DFT results

Crystal	System	Functional	Remark	Result
Ge-Ge bond oxidation by HO2⁻ in water (Ge cluster model GeH2(GeH3)-GeH3)	3 additional explicit water molecules, 1 M etchant, single-step oxidation	ωB97M-V/C-PCM//B3LYP-D4	this method missed its lab check	Gibbs energy change ΔG for forming the prereaction complex from the separated reactants at 25 °C 28.5 kJ mol⁻¹; relative free energy of the product complex (PC) at 25 °C, with the sum of the isolated reactants set to zero -318.1 kJ mol⁻¹
aqueous cleavage of the Si-H bond of Si(SiH3)(NH2)(OH)-H (a cluster model of silicon with nitrogen) by OH⁻	associative pathway, 3 additional explicit waters, etchant concentration 1 mol/L	r²SCAN-D4/SMD//B3LYP-D4	this method missed its lab check	Gibbs energy change ΔG for forming the prereaction complex from the separated reactants at 25 °C -12.2 kJ mol⁻¹; ΔG‡(TS1) vs. separated reactants (Si–O formation + H transfer, 25 °C) 35.5 kJ mol⁻¹; ΔG of the adduct intermediate with respect to the separate reactants at 25 °C 15.3 kJ mol⁻¹; free energy of the second transition state (Si–H bond breaking with 2 hydrogen transfers) with respect to the isolated reactants at 25 °C 26.4 kJ mol⁻¹; relative free energy of the product complex (PC) at 25 °C, with the sum of the isolated reactants set to zero -94.5 kJ mol⁻¹
aqueous oxidation of the Si-Si bond of SiH2(OH)-SiH2PH2 (a cluster model of phosphorus-doped silicon) by HO2⁻	multistep oxidation in 1 M etchant with 3 extra explicit solvent waters	PBE0-D3(BJ)/SMD//B3LYP-D4	this method missed its lab check	Gibbs energy change ΔG for forming the prereaction complex from the separated reactants at 25 °C -17.5 kJ mol⁻¹; Gibbs energy of activation Δ‡G for TS1 measured from the isolated reactants (formation of the Si-O bond, 25 °C) 23.1 kJ mol⁻¹; ΔG of the adduct intermediate with respect to the separate reactants at 25 °C 0.7 kJ mol⁻¹; Gibbs free energy of TS2 (Si–O formation, Si–Si and O–O cleavage, H transfer) relative to the separated reactants at 25 °C 6.3 kJ mol⁻¹; relative free energy of the product complex (PC) at 25 °C, with the sum of the isolated reactants set to zero -519.2 kJ mol⁻¹
the aqueous cleavage of the Si-N bond of Si(NHSiH3)(NH2)2-NH2 (a cluster model of silicon nitride) by water	3 further explicit waters, in pure water, associative path	LC-ωPBE-D3(BJ)/SMD//B3LYP-D4	this method missed its lab check	Gibbs energy change ΔG for forming the prereaction complex from the separated reactants at 25 °C 6.8 kJ mol⁻¹; Gibbs energy of activation Δ‡G for TS1 measured from the isolated reactants (formation of the Si-O bond, 25 °C) 74.9 kJ mol⁻¹; Gibbs free energy at 25 °C of adduct intermediate Int1 referenced to the infinitely separated reactants -12.0 kJ mol⁻¹; Gibbs energy ΔG of transition state 2 (transfer of hydrogen) relative to the infinitely separated reactants at 25 °C 10.9 kJ mol⁻¹; free energy of intermediate 2 (an adduct) with respect to the isolated reactants at 25 °C -5.0 kJ mol⁻¹; Gibbs free energy change for forming the third intermediate (adduct) from the isolated reactants at 25 °C -25.6 kJ mol⁻¹
Si–O bond cleavage in Si(OH)3-OSi(OH)3 (a cluster model of SiO2) by F⁻ in aqueous solution	1 further explicit water, etchant at 1 mol/L, associative path	PBE0-D3(BJ)/SMD//B3LYP-D4	this method missed its lab check; with so few waters the separated reactants lie too high, so the etchant seems too reactive	Gibbs energy change ΔG for forming the prereaction complex from the separated reactants at 25 °C -40.7 kJ mol⁻¹; Gibbs energy of activation Δ‡G for TS1 measured from the isolated reactants (formation of the Si-F bond, 25 °C) -4.3 kJ mol⁻¹; ΔG of the adduct intermediate with respect to the separate reactants at 25 °C -23.2 kJ mol⁻¹; ΔG‡(TS2) with respect to the separated reactants for Si–O bond scission at 25 °C 12.0 kJ mol⁻¹; relative free energy of the product complex (PC) at 25 °C, with the sum of the isolated reactants set to zero -15.9 kJ mol⁻¹
attack of H3PO4(aq) that breaks the Si–N bond of Si(NH2)2F-NHSiH3 (a cluster representing silicon nitride)	associative pathway, 6 additional explicit waters, etchant concentration 1 mol/L	r²SCAN-D4/SMD//B3LYP-D4	this method missed its lab check	Gibbs energy change ΔG for forming the prereaction complex from the separated reactants at 25 °C -3.5 kJ mol⁻¹; Gibbs energy of activation Δ‡G for TS1 measured from the isolated reactants (formation of the Si-O bond, 25 °C) 3.4 kJ mol⁻¹; Gibbs free energy at 25 °C of adduct intermediate Int1 referenced to the infinitely separated reactants -49.6 kJ mol⁻¹; Gibbs energy ΔG of transition state 2 (transfer of hydrogen) relative to the infinitely separated reactants at 25 °C -48.4 kJ mol⁻¹; free energy of intermediate 2 (an adduct) with respect to the isolated reactants at 25 °C -71.4 kJ mol⁻¹; G_rel of the 3rd TS (Si-O bond-forming step, T = 25 °C, zero at separated reactants) -37.9 kJ mol⁻¹
aqueous Si-Si cleavage reaction between HCl and the Si(OH)3-SiH3 cluster model of silicon	direct reaction with 1 M pre-associated etchant without forming an adduct, 3 extra explicit solvent waters	ωB97M-V/C-PCM//B3LYP-D4	this method missed its lab check	Gibbs energy change ΔG for forming the prereaction complex from the separated reactants at 25 °C 14.1 kJ mol⁻¹; Gibbs energy of activation Δ‡G at 25 °C referenced to the separated reactants (Si–Cl bond making, Si–Si bond breaking, 2 hydrogen transfers) 126.3 kJ mol⁻¹; relative free energy of the product complex (PC) at 25 °C, with the sum of the isolated reactants set to zero -74.7 kJ mol⁻¹
hydrolytic B-O cleavage of B(OH)2-OSi(OH)3 (a cluster representing borosilicate glass) by aqueous acid (H3O⁺)	associative pathway, 3 additional explicit waters, etchant concentration 1 mol/L	DLPNO-CCSD(T)/CBS//B3LYP-D4 plus ωB97M-V/SMD solvation	this method missed its lab check; probably too high, as the hydronium must stay beside the bond	Gibbs energy change ΔG for forming the prereaction complex from the separated reactants at 25 °C 35.7 kJ mol⁻¹; Gibbs energy of activation Δ‡G for TS1 measured from the isolated reactants (formation of the B-O bond, 25 °C) 65.0 kJ mol⁻¹; Gibbs free energy at 25 °C of adduct intermediate Int1 referenced to the infinitely separated reactants 60.3 kJ mol⁻¹; free energy of intermediate 2 (an adduct) with respect to the isolated reactants at 25 °C 68.0 kJ mol⁻¹; ΔG‡ for B-O cleavage with H transfer via TS3 measured from the separated reactants at 25 °C 83.1 kJ mol⁻¹; relative free energy of the product complex (PC) at 25 °C, with the sum of the isolated reactants set to zero 39.8 kJ mol⁻¹
aqueous cleavage of the Si-N bond of Si(NH2)3-NH2 (a cluster model of silicon nitride) by water (helped by NH4⁺)	associative pathway, 3 additional explicit waters, etchant concentration 1 mol/L	ωB97M-V/SMD//B3LYP-D4	this method missed its lab check	Gibbs energy change ΔG for forming the prereaction complex from the separated reactants at 25 °C 7.4 kJ mol⁻¹; ΔG‡(TS1) vs. separated reactants (Si–O formation + H transfer, 25 °C) 41.3 kJ mol⁻¹; ΔG of the adduct intermediate with respect to the separate reactants at 25 °C -6.3 kJ mol⁻¹; ΔG‡(TS2) with respect to the separated reactants for Si–N bond scission at 25 °C -2.0 kJ mol⁻¹; relative free energy of the product complex (PC) at 25 °C, with the sum of the isolated reactants set to zero -91.3 kJ mol⁻¹
aqueous cleavage of the Si-N bond of SiH(NH2)2-NHSiH3 (a cluster model of hydrogen-rich nitride or polysilazane) by F⁻	associative pathway, 3 additional explicit waters, etchant concentration 1 mol/L	ωB97M-V/C-PCM//B3LYP-D4	this method missed its lab check	Gibbs energy change ΔG for forming the prereaction complex from the separated reactants at 25 °C 33.0 kJ mol⁻¹; Gibbs energy of activation Δ‡G for TS1 measured from the isolated reactants (formation of the Si-F bond, 25 °C) 53.0 kJ mol⁻¹; Gibbs free energy at 25 °C of adduct intermediate Int1 referenced to the infinitely separated reactants 31.7 kJ mol⁻¹; Gibbs energy ΔG of transition state 2 (transfer of hydrogen) relative to the infinitely separated reactants at 25 °C 66.6 kJ mol⁻¹; free energy of intermediate 2 (an adduct) with respect to the isolated reactants at 25 °C 68.9 kJ mol⁻¹; Gibbs energy ΔG of the Si–N bond-breaking transition state TS3 at 25 °C referenced to infinitely separated reactants 71.0 kJ mol⁻¹
aqueous cleavage of the Si-H bond of Si(AsH2)(SiH3)(OH)-H (a cluster model of silicon with arsenic) by HF2⁻	associative pathway, 3 additional explicit waters, etchant concentration 1 mol/L	PBE0-D3(BJ)/SMD//B3LYP-D4	this method missed its lab check	Gibbs energy change ΔG for forming the prereaction complex from the separated reactants at 25 °C 15.7 kJ mol⁻¹; Gibbs energy of activation Δ‡G for TS1 measured from the isolated reactants (formation of the Si-F bond, 25 °C) 54.0 kJ mol⁻¹; ΔG of the adduct intermediate with respect to the separate reactants at 25 °C 34.8 kJ mol⁻¹; ΔG‡ of TS2 (Si–H scission with H transfer, 25 °C) measured from the separated reactants 54.5 kJ mol⁻¹; relative free energy of the product complex (PC) at 25 °C, with the sum of the isolated reactants set to zero -56.1 kJ mol⁻¹
aqueous oxidation of the Si-Si bond of SiH(OH)-SiH2 in the ring SiH(OH)(SiH2)4 (a cluster model of amorphous silicon) by HO2⁻	multistep oxidation in 1 M etchant with 3 extra explicit solvent waters	ωB97M-V/SMD//B3LYP-D4	this method missed its lab check	Gibbs energy change ΔG for forming the prereaction complex from the separated reactants at 25 °C -14.3 kJ mol⁻¹; Gibbs energy of activation Δ‡G for TS1 measured from the isolated reactants (formation of the Si-O bond, 25 °C) 11.5 kJ mol⁻¹; ΔG of the adduct intermediate with respect to the separate reactants at 25 °C -10.6 kJ mol⁻¹; Gibbs free energy of TS2 (Si–O formation, Si–Si and O–O cleavage, H transfer) relative to the separated reactants at 25 °C 5.6 kJ mol⁻¹; relative free energy of the product complex (PC) at 25 °C, with the sum of the isolated reactants set to zero -539.0 kJ mol⁻¹
the aqueous cleavage of the Ti-N bond of Ti(OOH)(OH)2-NHTi(OH)3 (a cluster model of titanium nitride in peroxide) by F⁻	3 further explicit waters, etchant at 1 mol/L, a path on which the metal first binds the new group	LC-ωPBE-D3(BJ)/SMD//B3LYP-D4	this method missed its lab check; includes the metal's uptake of water; the metal may hold too few waters; forms with a further bridge, which can be much lower, were left out	Gibbs energy change ΔG for forming the prereaction complex from the separated reactants at 25 °C 16.7 kJ mol⁻¹; Gibbs energy of activation Δ‡G for TS1 measured from the isolated reactants (formation of the Ti-F bond, 25 °C) 36.4 kJ mol⁻¹; free energy at 25 °C of the intermediate with the bond unbroken and a new non-aqua ligand on the metal centre, relative to the isolated reactants -20.2 kJ mol⁻¹; ΔG‡(TS2) with respect to the separated reactants for Ti–N bond scission at 25 °C 14.1 kJ mol⁻¹; relative free energy of the product complex (PC) at 25 °C, with the sum of the isolated reactants set to zero -48.0 kJ mol⁻¹
Ge–Si oxidation by Cl2(aq) in SiGe modeled as the GeH2(SiH3)-SiH3 cluster	3 additional explicit water molecules, 1 M etchant, single-step oxidation	PBE0-D3(BJ)/SMD//B3LYP-D4	this method missed its lab check	Gibbs energy change ΔG for forming the prereaction complex from the separated reactants at 25 °C 26.6 kJ mol⁻¹; free-energy barrier from the separated reactants for formation of the Ge–Cl and Si–Cl bonds with cleavage of the Ge–Si and Cl–Cl bonds at 25 °C 80.1 kJ mol⁻¹; relative free energy of the product complex (PC) at 25 °C, with the sum of the isolated reactants set to zero -312.1 kJ mol⁻¹
[B(OH)3-F]⁻ + OH⁻ reaction (B–F bond cleavage, aqueous)	with 3 extra water molecules treated explicitly, 1 mol L⁻¹ etchant, via a dissociative pathway	ωB97M-V/SMD//B3LYP-D4	this method missed its lab check; continuum solvation is poor at so high a charge	Gibbs energy change ΔG for forming the prereaction complex from the separated reactants at 25 °C 34.6 kJ mol⁻¹; Gibbs energy of the first transition state relative to the separated reactants (B-F breaks, 25 °C) 50.6 kJ/mol; G_INT − ΣG(isolated reactants) at 25 °C for the bond-broken intermediate with the vacated site unoccupied 22.7 kJ mol⁻¹; ΔG(TS2, B–O formation + H transfer) vs. separated reactants at 25 °C 58.6 kJ mol⁻¹; relative free energy of the product complex (PC) at 25 °C, with the sum of the isolated reactants set to zero 1.2 kJ mol⁻¹
the aqueous cleavage of the Si-Si bond of SiH2(OH)-SiH2BH3⁻ (a cluster model of boron-doped silicon) by HF2⁻	3 further explicit waters, etchant at 1 mol/L, associative path	PBE0-D3(BJ)/SMD//B3LYP-D4	this method missed its lab check; continuum solvation is poor at so high a charge	Gibbs energy change ΔG for forming the prereaction complex from the separated reactants at 25 °C 19.2 kJ mol⁻¹; ΔG of the adduct intermediate with respect to the separate reactants at 25 °C 57.0 kJ mol⁻¹; Gibbs free energy of TS2 (Si–Si cleavage with 2 H transfers) relative to the separated reactants at 25 °C 129.3 kJ mol⁻¹; relative free energy of the product complex (PC) at 25 °C, with the sum of the isolated reactants set to zero -76.2 kJ mol⁻¹
F⁻-facilitated Si–Si hydrolysis step in aqueous silicon etching (cluster model Si(SiH3)(OH)2-SiH3)	associative pathway, 3 additional explicit waters, etchant concentration 1 mol/L	ωB97M-V/SMD//B3LYP-D4	this method missed its lab check	Gibbs energy change ΔG for forming the prereaction complex from the separated reactants at 25 °C 11.5 kJ mol⁻¹; ΔG‡(TS1) vs. separated reactants (Si–O formation + H transfer, 25 °C) 70.6 kJ mol⁻¹; Gibbs free energy at 25 °C of adduct intermediate Int1 referenced to the infinitely separated reactants 63.7 kJ mol⁻¹; free energy of the second transition state (Si–Si bond breaking) with respect to the isolated reactants at 25 °C 66.0 kJ mol⁻¹; ΔG(IM2) relative to isolated reactants (bond cleaved, new group on central atom, T = 25 °C) 42.1 kJ mol⁻¹; ΔG‡ of TS3 (step with 2 H transfers) with respect to the separated reactants at 25 °C 43.5 kJ mol⁻¹
the aqueous cleavage of the Si-Si bond of SiH(SiH3)F-SiH3 (a cluster model of silicon) by water	3 further explicit waters, in pure water, associative path	ωB97M-V/SMD//B3LYP-D4	this method missed its lab check	Gibbs energy change ΔG for forming the prereaction complex from the separated reactants at 25 °C 15.7 kJ mol⁻¹; ΔG of the adduct intermediate with respect to the separate reactants at 25 °C 71.5 kJ mol⁻¹; Gibbs free energy of TS2 (Si–Si cleavage with 2 H transfers) relative to the separated reactants at 25 °C 91.3 kJ mol⁻¹; relative free energy of the product complex (PC) at 25 °C, with the sum of the isolated reactants set to zero -84.7 kJ mol⁻¹
rupture of the Si–N bond of SiF3-N(SiH3)2 (a model cluster for silicon nitride) by a water molecule with the aid of the F⁻ anion in aqueous solution	associative pathway, 3 additional explicit waters, etchant concentration 1 mol/L	LC-ωPBE-D3(BJ)/SMD//B3LYP-D4	this method missed its lab check	Gibbs energy change ΔG for forming the prereaction complex from the separated reactants at 25 °C 40.9 kJ mol⁻¹; Gibbs free energy at 25 °C of adduct intermediate Int1 referenced to the infinitely separated reactants -27.3 kJ mol⁻¹; ΔG of TS2 vs. separated reactants (Si–O formation, 25 °C) -6.6 kJ mol⁻¹; free energy of intermediate 2 (an adduct) with respect to the isolated reactants at 25 °C -14.8 kJ mol⁻¹; Gibbs free energy change for forming the third intermediate (adduct) from the isolated reactants at 25 °C 24.9 kJ mol⁻¹; G_TS4 − ΣG(isolated reactants) at 25 °C (cleavage of the Si–F bond and transfer of H) 35.2 kJ mol⁻¹
H3O⁺-mediated Si–N hydrolysis in the SiN_x cluster model Si(OH)3-NH2 in aqueous acid	associative pathway, 3 additional explicit waters, etchant concentration 1 mol/L	ωB97M-V/SMD//B3LYP-D4	this method missed its lab check	Gibbs energy change ΔG for forming the prereaction complex from the separated reactants at 25 °C -8.0 kJ mol⁻¹; Gibbs energy of activation Δ‡G for TS1 measured from the isolated reactants (formation of the Si-O bond, 25 °C) -1.6 kJ mol⁻¹; Gibbs free energy at 25 °C of adduct intermediate Int1 referenced to the infinitely separated reactants -12.7 kJ mol⁻¹; free energy of intermediate 2 (an adduct) with respect to the isolated reactants at 25 °C 2.7 kJ mol⁻¹; Gibbs energy ΔG of the Si–N bond-breaking transition state TS3 at 25 °C referenced to infinitely separated reactants 16.2 kJ mol⁻¹; relative free energy of the product complex (PC) at 25 °C, with the sum of the isolated reactants set to zero -70.5 kJ mol⁻¹
the aqueous cleavage of the In-P bond of InCl2(H2O)-PH2 (a cluster model of InP) by acid hydrolysis with H3O⁺	3 further explicit waters, etchant at 1 mol/L, hydrolysis	r²SCAN-D4/SMD//B3LYP-D4	this method missed its lab check; includes the metal's uptake of water; the metal may hold too few waters	Gibbs energy change ΔG for forming the prereaction complex from the separated reactants at 25 °C 20.9 kJ mol⁻¹; Gibbs energy at 25 °C of the hydrogen-transfer transition state TS1 with respect to the infinitely separated reactants 61.8 kJ mol⁻¹; free-energy change at 25 °C from the separated reactants to the intermediate with the bond unbroken and no new group besides water on the metal 3.2 kJ mol⁻¹; ΔG‡(TS2) with respect to the separated reactants for In–P bond scission at 25 °C 22.2 kJ mol⁻¹; relative free energy of the product complex (PC) at 25 °C, with the sum of the isolated reactants set to zero 9.7 kJ mol⁻¹
breaking of the silicon-silicon bond in Si(OH)3-SiH3 (a molecular model of silicon) by the OH⁻ ion in water	1 further explicit water, etchant at 1 mol/L, associative path	ωB97M-V/SMD//B3LYP-D4	this method missed its lab check; with so few waters the separated reactants lie too high, so the etchant seems too reactive	Gibbs energy change ΔG for forming the prereaction complex from the separated reactants at 25 °C -30.1 kJ mol⁻¹; ΔG‡(TS1) vs. separated reactants (Si–O formation + H transfer, 25 °C) 15.8 kJ mol⁻¹; Gibbs free energy at 25 °C of adduct intermediate Int1 referenced to the infinitely separated reactants -18.2 kJ mol⁻¹; free energy of the second transition state (Si–Si bond breaking) with respect to the isolated reactants at 25 °C -16.9 kJ mol⁻¹; ΔG(IM2) relative to isolated reactants (bond cleaved, new group on central atom, T = 25 °C) -54.3 kJ mol⁻¹; ΔG(separated reactants → H-transfer TS3) at 25 °C -39.6 kJ mol⁻¹
the aqueous cleavage of the Si-O bond of Si(OH)2(O⁻)-OSiH3 (a cluster model of SiO2 in an alkali) by HF2⁻	3 further explicit waters, etchant at 1 mol/L, associative path	LC-ωPBE-D3(BJ)/SMD//B3LYP-D4	this method missed its lab check; continuum solvation is poor at so high a charge	Gibbs energy change ΔG for forming the prereaction complex from the separated reactants at 25 °C -31.1 kJ mol⁻¹; Gibbs energy of activation Δ‡G for TS1 measured from the isolated reactants (formation of the Si-F bond, 25 °C) 10.3 kJ mol⁻¹; ΔG of the adduct intermediate with respect to the separate reactants at 25 °C -7.0 kJ mol⁻¹; ΔG‡(TS2) with respect to the separated reactants for Si–O bond scission at 25 °C 33.4 kJ mol⁻¹; relative free energy of the product complex (PC) at 25 °C, with the sum of the isolated reactants set to zero -10.4 kJ mol⁻¹
aqueous-phase HF attack cleaving the Nb–N linkage of the NbO(OH)2-NHNbO(OH)2 cluster representing an oxidized niobium nitride surface	3 additional explicit waters, etchant concentration 1 mol/L, via initial coordination of the entering group to the metal	r²SCAN-D4/SMD//B3LYP-D4	this method missed its lab check; includes the metal's uptake of water; the metal may hold too few waters; forms with a further bridge, which can be much lower, were left out	Gibbs energy change ΔG for forming the prereaction complex from the separated reactants at 25 °C -47.0 kJ mol⁻¹; free energy at 25 °C of the intermediate with the bond unbroken and a new non-aqua ligand on the metal centre, relative to the isolated reactants -91.6 kJ mol⁻¹; ΔG(separated reactants → TS2) for Nb–N bond cleavage with transfer of hydrogen at 25 °C -56.1 kJ mol⁻¹; relative free energy of the product complex (PC) at 25 °C, with the sum of the isolated reactants set to zero -128.5 kJ mol⁻¹
aqueous cleavage of the Si-H bond of Si(OH)-H on an edge of a ten-atom cage cut from silicon and capped with H, as on a (100) face (a cluster model of silicon) by OH⁻	associative pathway, 3 additional explicit waters, etchant concentration 1 mol/L	PBE0-D3(BJ)/SMD//B3LYP-D4	this method missed its lab check	Gibbs energy change ΔG for forming the prereaction complex from the separated reactants at 25 °C -20.9 kJ mol⁻¹; Gibbs energy of activation Δ‡G for TS1 measured from the isolated reactants (formation of the Si-O bond, 25 °C) 50.8 kJ mol⁻¹; ΔG of the adduct intermediate with respect to the separate reactants at 25 °C 6.6 kJ mol⁻¹; free energy of the second transition state (Si–H bond breaking with 2 hydrogen transfers) with respect to the isolated reactants at 25 °C 40.0 kJ mol⁻¹; relative free energy of the product complex (PC) at 25 °C, with the sum of the isolated reactants set to zero -79.0 kJ mol⁻¹
aqueous acid attack by H3O⁺ on cluster-modeled SiCN (Si(CH3)(NH2)2-NHSiH3) with hydrolytic Si-N bond rupture	associative pathway, 3 additional explicit waters, etchant concentration 1 mol/L	LC-ωPBE-D3(BJ)/SMD//B3LYP-D4	this method missed its lab check	Gibbs energy change ΔG for forming the prereaction complex from the separated reactants at 25 °C -21.5 kJ mol⁻¹; Gibbs energy of activation Δ‡G for TS1 measured from the isolated reactants (formation of the Si-O bond, 25 °C) -5.0 kJ mol⁻¹; Gibbs free energy at 25 °C of adduct intermediate Int1 referenced to the infinitely separated reactants -20.3 kJ mol⁻¹; free energy of intermediate 2 (an adduct) with respect to the isolated reactants at 25 °C -8.6 kJ mol⁻¹; ΔG(separated reactants → H-transfer TS3) at 25 °C 1.3 kJ mol⁻¹; Gibbs free energy change for forming the third intermediate (adduct) from the isolated reactants at 25 °C -48.8 kJ mol⁻¹
aqueous-phase scission of the germanium–silicon bond in GeH2(SiH3)-SiH3 (a molecular model for SiGe) by the OH⁻ ion	3 extra explicit H2O, [etchant] = 1 M, direct route, no adduct	DLPNO-CCSD(T)/CBS//B3LYP-D4 plus ωB97M-V/SMD solvation	this method missed its lab check	Gibbs energy change ΔG for forming the prereaction complex from the separated reactants at 25 °C 35.9 kJ mol⁻¹; Gibbs free energy of the intermediate (bond cleaved, new group on the central atom) relative to the separated reactants at 25 °C 114.2 kJ mol⁻¹; Gibbs energy ΔG of transition state 2 (transfer of hydrogen) relative to the infinitely separated reactants at 25 °C 126.5 kJ mol⁻¹; relative free energy of the product complex (PC) at 25 °C, with the sum of the isolated reactants set to zero 31.9 kJ mol⁻¹
attack of HF(aq) that breaks the Si–N bond of Si(NH2)(OH)2-NHSiH3 (a cluster representing silicon nitride)	associative pathway, 3 additional explicit waters, etchant concentration 1 mol/L	LC-ωPBE-D3(BJ)/SMD//B3LYP-D4	this method missed its lab check	Gibbs energy change ΔG for forming the prereaction complex from the separated reactants at 25 °C -2.3 kJ mol⁻¹; Gibbs energy of activation Δ‡G for TS1 measured from the isolated reactants (formation of the Si-F bond, 25 °C) 18.7 kJ mol⁻¹; Gibbs free energy at 25 °C of adduct intermediate Int1 referenced to the infinitely separated reactants -43.9 kJ mol⁻¹; free energy of intermediate 2 (an adduct) with respect to the isolated reactants at 25 °C 13.1 kJ mol⁻¹; Gibbs free energy change for forming the third intermediate (adduct) from the isolated reactants at 25 °C -7.9 kJ mol⁻¹; free energy of the Si–N bond-breaking transition state TS4 relative to the isolated reactants at 25 °C 3.3 kJ mol⁻¹
the aqueous cleavage of the Si-N bond of Si(OH)3-NH2 (a cluster model of silicon nitride) by HF2⁻	3 further explicit waters, etchant at 1 mol/L, associative path	ωB97M-V/SMD//B3LYP-D4	this method missed its lab check	Gibbs energy change ΔG for forming the prereaction complex from the separated reactants at 25 °C 11.7 kJ mol⁻¹; Gibbs energy of activation Δ‡G for TS1 measured from the isolated reactants (formation of the Si-F bond, 25 °C) 30.6 kJ mol⁻¹; ΔG of the adduct intermediate with respect to the separate reactants at 25 °C -35.4 kJ mol⁻¹; ΔG‡(TS2) with respect to the separated reactants for Si–N bond scission at 25 °C -23.1 kJ mol⁻¹; relative free energy of the product complex (PC) at 25 °C, with the sum of the isolated reactants set to zero -43.4 kJ mol⁻¹
the aqueous cleavage of the Si-N bond of Si(OSi(OH)3)(OH)2-NHSiH3 (a cluster model of nitride with silica on it) by OH⁻	3 further explicit waters, etchant at 1 mol/L, associative path	r²SCAN-D4/SMD//B3LYP-D4	this method missed its lab check	Gibbs energy change ΔG for forming the prereaction complex from the separated reactants at 25 °C -35.6 kJ mol⁻¹; ΔG‡(TS1) vs. separated reactants (Si–O formation + H transfer, 25 °C) 12.3 kJ mol⁻¹; Gibbs free energy at 25 °C of adduct intermediate Int1 referenced to the infinitely separated reactants -1.3 kJ mol⁻¹; Gibbs energy ΔG of transition state 2 (transfer of hydrogen) relative to the infinitely separated reactants at 25 °C 16.2 kJ mol⁻¹; free energy of intermediate 2 (an adduct) with respect to the isolated reactants at 25 °C -5.5 kJ mol⁻¹; relative free energy of the product complex (PC) at 25 °C, with the sum of the isolated reactants set to zero -62.2 kJ mol⁻¹
the aqueous cleavage of the Sn-O bond of Sn(OH)2F-OSn(OH)3 (a cluster model of SnO2) by HF with H3O⁺	3 further explicit waters, etchant at 1 mol/L, its parts already together, a path on which the metal first binds the new group	ωB97M-V/C-PCM//B3LYP-D4	this method missed its lab check; includes the metal's uptake of water; the metal may hold too few waters; forms with a further bridge, which can be much lower, were left out	Gibbs energy change ΔG for forming the prereaction complex from the separated reactants at 25 °C -108.2 kJ mol⁻¹; relative Gibbs energy of intermediate 1 (bond intact, new group other than H2O on the metal center, 25 °C, separated reactants = 0) -177.3 kJ mol⁻¹; relative Gibbs energy ΔG of INT2 (bond uncleaved, incoming non-water group bound to the metal, 25 °C, separated reactants as zero) -102.1 kJ mol⁻¹; Gibbs energy ΔG of the Sn–O bond-breaking transition state TS3 at 25 °C referenced to infinitely separated reactants -99.2 kJ mol⁻¹; relative free energy of the product complex (PC) at 25 °C, with the sum of the isolated reactants set to zero -154.8 kJ mol⁻¹
breaking of the Si–O bond in the SiO2 model compound SiF3-OSi(OH)3 by the HO2⁻ ion (its O–O bond remaining unbroken) under aqueous conditions	associative pathway, 3 additional explicit waters, etchant concentration 1 mol/L	PBE0-D3(BJ)/SMD//B3LYP-D4	this method missed its lab check	Gibbs energy change ΔG for forming the prereaction complex from the separated reactants at 25 °C -18.5 kJ mol⁻¹; Gibbs energy of activation Δ‡G for TS1 measured from the isolated reactants (formation of the Si-O bond, 25 °C) -13.7 kJ mol⁻¹; Gibbs free energy at 25 °C of adduct intermediate Int1 referenced to the infinitely separated reactants -18.8 kJ mol⁻¹; free energy of intermediate 2 (an adduct) with respect to the isolated reactants at 25 °C -64.4 kJ mol⁻¹; G_rel of the 3rd TS (Si-O bond-forming step, T = 25 °C, zero at separated reactants) -35.1 kJ mol⁻¹; Gibbs free energy change for forming the third intermediate (adduct) from the isolated reactants at 25 °C -43.0 kJ mol⁻¹